Calculated properties

Crystal  Theory  Remark  Result
interstitial Ni inside the layer in free-standing monolayer 2H-MoS2  r²SCAN+rVV10  the same atoms are lower as another defect; not checked against measurements  formation energy when neutral (from fcc Ni) 6.53 eV
substitutional C on one Se site with an adjacent Se vacancy on the opposite side of free-standing monolayer 2H-WSe2  rev-vdW-DF2  not checked against measurements  formation energy when neutral (from graphite and solid Se) 4.48 eV
free-standing hexagonal BN monolayer with one N atom replaced by Sb  r²SCAN+rVV10  depends on the cell's size; not checked against measurements  formation energy when neutral (from solid Sb and N2 gas) 6.44 eV
N2_S defect in free-standing single-layer 2H-WS2  rev-vdW-DF2  the same atoms are lower as another defect; a lower bound, as the guest's own compounds aren't counted; not checked against measurements  formation energy when neutral (W-rich, with N from N2 gas) 2.17 eV; formation energy when neutral (S-rich, with N from N2 gas) 3.41 eV
In_Mo point defect in suspended monolayer 2H-MoTe2  rev-vdW-DF2  a lower bound, as the guest's own compounds aren't counted; not checked against measurements  formation energy when neutral (Mo-rich, with In from solid In) 3.19 eV; formation energy when neutral (Te-rich, with In from solid In) 2.66 eV
an adatom of Mo on free-standing monolayer 2H-MoSe2  rev-vdW-DF2  the same atoms are lower as another defect; not checked against measurements  formation energy when neutral (from bcc Mo) 5.61 eV; formation energy when neutral (Mo-rich) 5.61 eV; formation energy when neutral (Se-rich) 7.46 eV
Se-site Bi in free-standing 1T-PtSe2 single layer  HSE06  a hybrid suits the metal reservoir poorly; not checked against measurements  formation energy when neutral (from solid Bi and solid Se) 1.28 eV
Ni adsorbed on free-standing monolayer 1T-HfSe2  rev-vdW-DF2  not checked against measurements  formation energy when neutral (from fcc Ni) 0.62 eV